Computed values

| formula | symmetry | system | method | remark | result |
|---|---|---|---|---|---|
| an O vacancy in amorphous Ga-Zn oxide (Ga:Zn = 1:5) | - | mean over samples | HSE06 + transition-state theory with r2SCAN prefactors | a learned potential made the glass; not checked against measurements | log10 of the defect diffusivity in cm²/s, charge +2, 100 °C -22.4 |
| polar o-phase (Pca21) Hf0.5Zr0.5O2 (011) film with 8 layers of metal ions and vacuum on both sides | - | P along c, Hf and Zr ordered on alternate planes, F⁻ adsorption on the positive side and F-for-O substitution on the negative side, 2 of each per 37 Å² | PBEsol on r2SCAN+rVV10 geometries | not checked against measurements; it may have no barrier to the lower form; only metastable | vacuum level offset ΔE_vac (positive polar face minus negative polar face) 0.20 eV |
| Ru | P63/mmc | Cl-Cl pair (Cl off-centre on a vacant Ru site), 96-atom supercell, Cl–Cl distance 2.84 Å, site separation 2.71 Å, no common host neighbours, both Cl coordinated by 3 Ru | PBEsol on rescaled r2SCAN geometries | the same calculation in r2SCAN missed its lab check on indium's pairs in Cu and Ag; may include binding to the vacancy beside Cl | binding energy Eb (positive values indicate an attractive interaction) 1.030 eV |
| initially clean TiN(100) with 8.4 F atoms added per nm² | - | recoil ejection of TiF from the surface, COM kick to TiF along the outward normal, E_recoil = 10.97 eV, 5 Ti-N bonds to slab, group's Ti at depth 1.77 Å from topmost atom, A_cell = 0.71 nm², T = 0 K, one run | r2SCAN molecular dynamics | - | outward normal displacement Δz of TiF at 85.65 fs 3.55 Å; outward normal displacement Δz of TiF at 102.09 fs 4.04 Å; outward normal displacement Δz of TiF at 121.74 fs 4.53 Å; outward normal displacement Δz of TiF at 144.2 fs 5.03 Å; outward normal displacement Δz of TiF at 169.46 fs 5.54 Å |
| gas-phase reaction AlH3(thf) → AlH3 + THF | - | thf: tetrahydrofuran | a collision-limit estimate on r2SCAN-D4//PBE0-D3(BJ) | not checked against measurements | upper bound on log10(k∞/s⁻¹) at 200 °C 4.8; upper bound on log10(k∞/s⁻¹) at 300 °C 6.9; upper bound on log10(k∞/s⁻¹) at 400 °C 8.4 |
| amorphous ternary oxide containing indium and zinc in a mole ratio of 1 to 2 | - | Zn atom (bonded to 4 O; to 5 O without the defect; 3.21 Å from the defect) at interstitial H (charge -1; as H on metal; nearest metals Zn at 1.6 Å, In at 1.9 Å, Zn at 2.1 Å, Zn at 2.6 Å and Zn at 3.2 Å) | r²SCAN | not checked against measurements; a learned potential made the glass; usually not the lowest form at this charge; without the cell's charged background, about 0.2 eV higher per unit of positive charge; with the core hole its sign may differ | Zn 1s binding energy shift in the initial-state approximation, relative to the Zn mean in the pristine film 0.14 eV; ΔEB(Zn 1s, initial state) with respect to the same site in the defect-free cell 0.12 eV |
| atomic H adsorbed on Si-terminated Mo3Si(110) precovered with 17.7 Si per nm² | - | surface cell area 1.35 nm² | rev-vdW-DF2 | the surface itself rearranges; the layer rearranges into a lower form than its reference; the search may have missed a lower arrangement of the layer | Bader net charge Q_ads -0.60 e; ΔΦ (after minus before adsorption) 0.02 eV; largest harmonic frequency of the adsorbed species 1953 cm⁻¹ |
| Ta(110) surface, no adsorbates or surface termination groups | - | reaction NH3 → NH2* + H* (dissociative adsorption), 1.23 nm² surface cell | r2SCAN+rVV10 | - | ZPE shift of the forward reaction barrier, from the adsorbed state -0.21 eV; ZPE(TS) − ZPE(separated reactants) -0.11 eV; ΔZPE_ads before reaction 0.10 eV; difference in zero-point energy between the product and the separated reactants (product minus reactants) -0.09 eV |
| tetragonal (P42/nmc) Hf0.75Zr0.25O2 with Mg on 6.25% of the cation sites and compensating vacancies on 3.12% of the O sites | - | stress-free, one quasi-random Hf23Zr7Mg2O62 cell | r2SCAN+rVV10 | not checked against measurements; the tetragonal cell is distorted, and is tetragonal only on average | tr(ε∞)/3 4.68 |
| gaseous BMe2(CH2SiMe3)⁺ | - | doublet, cation of: dimethyl(trimethylsilylmethyl)borane | ωB97X-D3(BJ) | - | energy of zero-point vibrations 5.833 eV |
| the reaction CH3CH2I* → CH3CHI* + H* on Mo(110) precovered with 10.7 F per nm² | - | 1.12 nm² cell | harmonic transition-state theory on r2SCAN+rVV10//rev-vdW-DF2 | the same calculation in rev-vdW-DF2 missed its lab check on clean surfaces' barriers; the layer rearranges into a higher form than its reference, and a lower one may exist; an adsorbed state may be short-lived; the layer has a lower arrangement that the search missed | log10 of the reverse rate coefficient in s⁻¹ per surface site at 300 °C, for unit coverages of the reacting species 2.6 |
| hydroxylated hexagonal La2O3(0001), with 10.0 OH per nm² | - | band of the La-O stretch of O bonded to Hf and three La (mixed with the La-O stretch of OH bonded to three La; the lower in wavenumber of 2 such; one mode per cell) at the reacting site after the step O-H* + O-HfCl3* → (O)2HfCl2* + HCl (earlier: HfCl4 binds at O-H and loses Cl as HCl), 1.2 nm² cell | GGA-PBEsol | one of several forms of this termination; the product may have lower forms | d_avg of the bonds involved in the stretching mode 2.607 Å |
| hydroxylated bixbyite Y2O3(111), with 3.1 bridging OH per nm² | - | Hf atom (in Cl3Hf; bonded to 3 Cl, and to 3 O of the surface) of reacted HfCl4 (split into Cl3Hf (on O and Y) and Cl (on Y)), coverage 0.52 per nm² | HSE06 ΔSCF on r2SCAN+rVV10 geometries | its lab check passed, but had no case like this; its calibration, in a metal, may not carry over; other products may be lower; less sure for a transition metal in a compound | Hf 4f7/2 binding energy (referenced to the vacuum level of the adsorbate-free surface, calibrated to one measured line) 20.22 eV |
| α-cristobalite SiO2(101) surface with 4.9 single silanol groups/nm² | - | reaction O-Al(iBu)2* → O-AlH(iBu)* + Me2C=CH2 (β-hydride elimination; following O-H* + Al(iBu)3 → O-Al(iBu)2* + isobutane; the grafted Al is bonded to one O and one OH of the surface), 1.63 nm² supercell | rev-vdW-DF2//r2SCAN+rVV10 | not checked against measurements | reaction energy ΔE with the products at infinite separation 1.87 eV; reaction energy to separated products at the most favourable site found 1.13 eV; ΔE to the adsorbed products (before desorption) 1.09 eV; ΔE_des (gaseous product) 0.78 eV |
| AlH3 adsorbed on Pt(111) | - | - | rev-vdW-DF2 | this method missed its lab check | adsorption energy ΔE_ads (exothermic negative) -3.54 eV; reaction energy for formation from Al(s) and H2(g) -2.16 eV |
| COOH adsorbed on Ir(100) | - | - | rev-vdW-DF2 | this method missed its lab check | ΔE_form with H2O, CH4 and H2 gases as the energy reference 0.81 eV |
| wurtzite-structure AlN containing 25 at.% strontium and 25 at.% tin relative to total cations | - | zero stress, one Al24Sr12Sn12N48 special quasirandom structure (SQS), single-domain | r2SCAN+rVV10 | not checked against measurements; the gap is narrow, which makes responses unsure | 33 component of the piezoelectric stress tensor e 1.33 C/m²; 31 component of the piezoelectric stress tensor e -0.26 C/m²; 15 component of the piezoelectric stress tensor e -0.24 C/m²; piezoelectric modulus e31,f of a laterally clamped film -0.79 C/m² |
| transition state of the gas-phase abstraction Cu(P(CH3)3)Cp + H → Cu(P(CH2)(CH3)2)Cp + H2 | - | on the doublet potential energy surface | ωB97X-D3(BJ) | - | imaginary-mode wavenumber (magnitude) 1508 cm⁻¹; net Hirshfeld charge on the first reactant moiety 0.03 e; α minus β electron population on the first reactant's atoms 0.59 |
| shorted capacitor of wurtzite Al0.67Sc0.33N (0001) on Pt(111) and under Hf-ended HfN(111) | - | 8 cation planes thick, ordered alloy with zigzag chains of the rarer cation, fcc Pt and rock-salt HfN strained to fit the film, abrupt single-domain model, polarized away from the top interface | RPBE on r2SCAN+rVV10 geometries | not checked against measurements | electric field across the film thickness (negative when opposing the polarisation) 7.1 MV/cm |
| AlN | - | Sc_Al-C_N complex, charge 0, spin 1/2, about C3v symmetry, nucleus: Al with 4 N at 1.88 to 1.89 Å, 4.24 Å from the atom with the most spin, mean of 6 alike | DD-PBE0 on HSE06 geometries | the isotropic part lacks core polarization | ²⁷Al Fermi contact coupling A_iso 0.61 MHz; ²⁷Al dipolar hyperfine coupling b (A∥ = a_iso + 2b) 0.47 MHz |
| [PtCl2(OH)2]²⁻(aq) | - | square planar, spin multiplicity 1 | B3LYP-D4/C-PCM with no outer waters | - | r(Pt–Cl) 2.367 Å; Pt–OH bond length 2.037 Å |
| ZrO2, tetragonal, S.G. P42/nmc, cation sites 12.5% Sc and 6.25% W | - | relaxed lattice parameters and positions (zero stress), one Zr26Sc4W2O64 SQS, no configurational averaging | HSE06 on r2SCAN+rVV10 geometries | the same calculation in r2SCAN+rVV10 missed its lab check | relative energy (polar Pca2_1 phase = 0) -3.1 meV per formula unit |
| a-InGaZnO4 | - | reaction Zn-O + CH3OH → Zn-OCH3 + H-O of one molecule with one Zn-O bond, at the bond giving the lowest saddle point located | r2SCAN+rVV10 | barely checked against measurements; a learned potential made the glass; probably about 0.2 eV too low, to judge by coupled cluster on molecules; the search is unsure in glasses with a metal; the molecule may have easier ways to react; a higher saddle may lie on the way; includes the molecule's move from another atom, where it may react more easily | barrier height from the molecule's lowest-energy configuration adjacent to the bond 0.01 eV |
| m-HfO2 | - | Zr_Hf-Si_Hf complex, charge -1, spin 1/2, about C1 symmetry, nucleus: O with 1 Si at 1.70 Å, 1 Hf at 2.12 Å and 1 Zr at 2.14 Å, 1.7 Å from the atom with the most spin | HSE | - | smallest-magnitude principal value of the ¹⁷O hyperfine tensor -23.7 MHz; principal component of A(¹⁷O) with the second-largest magnitude -24.3 MHz; ¹⁷O HFC principal value Aii (greatest in magnitude) -47.1 MHz; core-polarisation term of the isotropic ¹⁷O HFCC 5.54 MHz |
| MoSi2 | I4/mmm | free-standing 1.17 nm thick (001) film, 9-atomic-layer slab, Si-terminated on both sides, unrelaxed spacing of 1.29 Å to the subsurface Mo layer, ordered N adlayer of 9.7 atoms/nm² on the top surface | PBEsol on rescaled r2SCAN geometries | - | N(EF) per atom of the conductor 0.386 states/(eV atom) |
| clean GaAs(110) surface | - | reaction InCl(g) → InCl* (adsorption of a growth species), 1.35 nm² surface cell | ωB97M-V//r2SCAN+rVV10 | not checked against measurements | adsorption energy Ead (more negative means stronger binding) -1.42 eV |
| gas-phase ligand-exchange reaction CrO2Cl2 + SiH2I2 → CrO2ClI + SiH2ClI | - | - | CCSD(T)//ωB97X-D3(BJ) | not checked against measurements | molar reaction enthalpy ΔrH at T = 298 K -25.9 kJ mol⁻¹ |
| oxygen monovacancy in the near-interface region of HfO2/SiO2 on (001) Si0.75Ge0.25 under Si-matched in-plane strain | - | 2.6 Å into the amorphous SiO2 from interface 1, the upper (001) face of Si0.75Ge0.25 against SiO2, total charge 0, reaction: among the atoms of Si-Si + HF, a step that breaks F-H and forms Hf-O, O-Hf, Si-H and Si-F | HSE | one path at one site in one model; the reactants have a lower arrangement; not checked against measurements | formation energy of the initial state from the neutral site and gas-phase HF 0.48 eV |
| amorphous ternary oxide containing indium and gallium in a mole ratio of 1 to 5 | - | Ga atom (bonded to 4 O; 2.54 Å from the defect) at interstitial H (charge +1; as a hydroxyl; nearest metals Ga at 2.2 Å, Ga at 2.5 Å, In at 2.6 Å, Ga at 2.8 Å and Ga at 3.0 Å) | r²SCAN | not checked against measurements; a learned potential made the glass; without the cell's charged background, about 0.2 eV higher per unit of positive charge; with the core hole its sign may differ | Ga 1s binding energy shift in the initial-state approximation, relative to the Ga mean in the pristine film 0.22 eV; ΔEB(Ga 1s, initial state) with respect to the same site in the defect-free cell 0.17 eV |
| gaseous InCl2(NH2) | - | name: amidodichloroindium | binary-encounter-Bethe (BEB) theory on G0W0 levels//ωB97X-D3(BJ) | not checked against measurements | total electron impact ionisation cross-section at 100 eV 13.1 Å²; total electron impact ionisation cross-section at 200 eV 10.5 Å²; total electron impact ionisation cross-section at 500 eV 6.32 Å²; total electron impact ionisation cross-section at 1000 eV 3.87 Å² |
| calcium-doped Hf0.5Zr0.5O2 in the polar Pca2_1 phase, Ca on 6.25% of cation sites with compensating V_O on 3.12% of O sites | - | epitaxial constraint: polar phase (111), biaxial strain 0%, orientation of lowest energy for this phase, 1 SQS, Hf15Zr15Ca2O62 | r2SCAN+rVV10 | - | mean Ca charge state from Bader partitioning, positive for electron loss 1.58 e; mean Hf charge state from Bader partitioning, positive for electron loss 2.72 e; mean Zr charge state from Bader partitioning, positive for electron loss 2.68 e; mean O charge state from Bader partitioning, positive for electron loss -1.36 e |
| amorphous ternary oxide containing gallium and zinc in a mole ratio of 1 to 1 | - | Ga atom (bonded to 5 O; 3.71 Å from the defect) at an O vacancy (charge +2; the missing O was bonded to 2 Ga and 1 Zn; nearest metals Zn at 2.1 Å, Ga at 2.1 Å, Ga at 2.5 Å, Ga at 3.1 Å and Ga at 3.7 Å) | r²SCAN | such values missed their lab check; a learned potential made the glass; includes a lasting rearrangement of the glass | gallium-71 quadrupolar coupling C_Q -7.5 MHz; asymmetry ηQ of the quadrupole coupling tensor 0.81 |